AuCu2 (I4/mmm), substitutional Ag on the Au site, 20% Ag substitution; DFT (r2SCAN); cell length a: 3.040 Å; unit-cell parameter c: 8.755 Å; average distance from the dopant site to its 14 nearest neighbors: 2.791 Å; relative change in volume per atom: -0.359 %
NaLiZnSe2 (C2/m); hybrid DFT (HSE06); cell length a: 13.93 Å; b: 4.079 Å; unit-cell parameter c: 9.986 Å; density: 3.745 g cm⁻³; avg. NN distance rNN: 2.600 Å; cell angle beta (conventional cell): 127.7 °
LaAg2Al2 (I4/mmm), Pb substituting for Ag, 1 in 10; DFT (r2SCAN); cell length a: 4.514 Å; unit-cell parameter c: 10.72 Å; average distance from the dopant site to its 4 nearest neighbors: 2.805 Å; relative change in volume per atom: 1.516 %
Hf3In4 (P4/mbm); DFT (r2SCAN); cell length a: 10.22 Å; unit-cell parameter c: 3.112 Å
ZrSSe (Pm), Ta substituting for Zr (next to 4 S and 2 Se), 1 in 8; r2SCAN+D3(BJ); cell length a: 6.391 Å; b: 3.693 Å; unit-cell parameter c: 12.05 Å; average distance from the dopant site to its 6 nearest neighbors: 2.533 Å; relative change in volume per atom: -2.047 %
MgMn2O8 (P-3m1); r2SCAN+D3(BJ); cell length a: 5.552 Å; unit-cell parameter c: 5.527 Å; density: 2.951 g cm⁻³; avg. NN distance rNN: 1.629 Å; mean layer spacing: 5.527 Å
benitoite-type BaSi4O9, substitutional Nb on the Si site (6-fold site), 1 in every 8 substituted; DFT (r2SCAN); cell length a: 6.620 Å; unit-cell parameter c: 9.739 Å; average distance from the dopant site to its 6 nearest neighbors: 2.039 Å; relative change in volume per atom: 7.388 %
Hf3Zr3NbN7 (Cm); DFT (r2SCAN); cell length a: 5.556 Å; b: 3.207 Å; unit-cell parameter c: 18.41 Å
BaPtS6 (P-1); DFT (r2SCAN); cell length a: 5.598 Å; b: 5.967 Å; unit-cell parameter c: 7.721 Å
MgPbBr4 (P2/m), substitutional Sb on the Pb site, 1 in every 4 substituted; r2SCAN+D3(BJ); cell length a: 6.342 Å; b: 3.939 Å; unit-cell parameter c: 7.362 Å; average distance from the dopant site to its 6 nearest neighbors: 3.008 Å; relative change in volume per atom: -1.451 %
AgAlS2 (silver aluminium sulfide) (P3m1), substitutional Sn on the Al site, 1 in every 9 substituted; DFT (r2SCAN); cell length a: 3.562 Å; unit-cell parameter c: 6.842 Å; average distance from the dopant site to its 6 nearest neighbors: 2.630 Å; relative change in volume per atom: 2.449 %
In4Al3N7 (I-4m2), substitutional Ti on the In site (site 1 of 2), 12.5% Ti substitution; DFT (r2SCAN); cell length a: 3.315 Å; unit-cell parameter c: 33.17 Å; average distance from the dopant site to its 4 nearest neighbors: 1.943 Å; relative change in volume per atom: -1.063 %
Ni2AuGa (Pmma); DFT (r2SCAN); cell length a: 5.930 Å; b: 2.811 Å; unit-cell parameter c: 6.185 Å; density: 12.37 g cm⁻³; avg. NN distance rNN: 2.505 Å; shortest interatomic distance: 2.445 Å
In3Al2PAs4 (Imm2), Sn substituting for As (site 4 of 4), 1 in 20; DFT (r2SCAN); cell length a: 4.145 Å; b: 4.175 Å; unit-cell parameter c: 29.77 Å; average distance from the dopant site to its 4 nearest neighbors: 2.729 Å; relative change in volume per atom: 0.950 %
BaCa2LaNi (P4/mmm); DFT (r2SCAN); cell length a: 5.911 Å; unit-cell parameter c: 5.333 Å
Cd5SeTe4 (I-4m2); DFT (r2SCAN); cell length a: 4.584 Å; unit-cell parameter c: 32.26 Å
HgSnBi2 (Fm-3m), Ga substituting for Sn, 1 in 8; DFT (r2SCAN); cell length a: 7.723 Å; average distance from the dopant site to its 8 nearest neighbors: 2.988 Å; relative change in volume per atom: -0.024 %
Ti2Mo2S7Te (P3m1); r2SCAN+D3(BJ); cell length a: 3.254 Å; unit-cell parameter c: 25.15 Å
Ba4SbI5 (C2/m); DFT (r2SCAN); cell length a: 21.86 Å; b: 5.102 Å; unit-cell parameter c: 9.781 Å; density: 4.194 g cm⁻³; avg. NN distance rNN: 3.485 Å; cell angle beta (conventional cell): 108.6 °
FeNb2S6, substitutional P on the S site (site 1 of 3) in a sheet, 1 in every 18 substituted; DFT (r2SCAN) (remark: doubtful: the cell's symmetry or starting geometry may have kept it from a lower structure); cell length a: 3.281 Å; b: 17.77 Å; distance between the outermost atomic planes: 3.611 Å; average distance from the dopant site to its 3 nearest neighbors: 2.464 Å; areal strain based on area per atom: -0.212 %
In3AlP2Sb2 (Cmm2), substitutional Sn on the Sb site, 1 in every 8 substituted; DFT (r2SCAN); cell length a: 8.518 Å; b: 8.686 Å; unit-cell parameter c: 6.208 Å; average distance from the dopant site to its 4 nearest neighbors: 2.731 Å; relative change in volume per atom: 0.042 %
BeAg2SiS4 (I-4); DFT (r2SCAN); cell length a: 5.628 Å; unit-cell parameter c: 9.650 Å
FeCo6Pd2 (C2/m); DFT (r2SCAN); cell length a: 13.30 Å; b: 2.586 Å; unit-cell parameter c: 7.646 Å; density: 9.582 g cm⁻³; avg. NN distance rNN: 2.458 Å; cell angle beta (conventional cell): 124.9 °
Co2TiO4 (Imma), Ta substituting for Ti, 1 in 4; DFT (r2SCAN) (remark: not the ground state); cell length a: 5.926 Å; b: 5.984 Å; unit-cell parameter c: 8.541 Å; average distance from the dopant site to its 6 nearest neighbors: 2.001 Å; relative change in volume per atom: 1.639 %